## Tc$_2$ThSi$_2$ in I4/mmm, substitutional Sn on the Si site, ε$_{biaxial}$ = +1.6%, strain plane (001) in the ordered-cell basis, doping level 1/10
MACE-MPA-0 (machine-learned potential) results
substitution energy: 1.7 eV

## Ta$_2$HfC$_3$ in C2/m, substitutional P on the C site (site 1 of 2), 1 in every 15 substituted
r2SCAN results
substitution energy: 1.9 eV

## Nb$_3$CN$_2$ in P-6m2, substitutional P on the C site, 1 in every 4 substituted
r2SCAN results
remark: doubtful: it includes the strain energy of another functional's geometry
substitution energy: 0.5 eV

## SrSi2 in P4332, Al substituting for Si, 1 in 16
r2SCAN+rVV10 results
remark: doubtful: it includes the strain energy of another functional's geometry
substitution energy: 0.1 eV

## ordered AlAs$_{0.5}$P$_{0.5}$ in P-4m2, substitutional Ga on the Al site, 1 in every 16 substituted
revPBE+D3(BJ) results
remark: doubtful: it includes the strain energy of another functional's geometry
substitution energy: 0.2 eV

## GaInAsSb in R3m, C substituting for As, 1 in 7
PBE results
remark: doubtful
substitution energy: 2.9 eV

## 6H-SiC in P6$_3$mc, substitutional Al on the Si site (site 1 of 3), 1 in every 24 substituted
PBEsol results
substitution energy: 1.8 eV

## ZnMg$_5$O$_6$ in P2/m, substitutional Cu on the Zn site, 1 in every 4 substituted
MACE-MPA-0 (machine-learned potential) results
substitution energy: 1.8 eV

## ZrSeTe in P-3m1, substitutional N on the Se site, 1 in every 8 substituted
PBE+D3(BJ) results
substitution energy: 0.4 eV

## VWSe$_2$Te$_2$ in P-6m2, substitutional S on the Se site, 1 in every 8 substituted
rVV10 results
substitution energy: -0.5 eV

## PtSnHfSe$_6$ in P3m1, substitutional Ti on the Sn site, 1 in every 4 substituted
PBE+D3(BJ) results
substitution energy: -1.9 eV

## NaFeAs in P4/nmm, Hf substituting for Na, 1 in 8
PBE results
substitution energy: -0.1 eV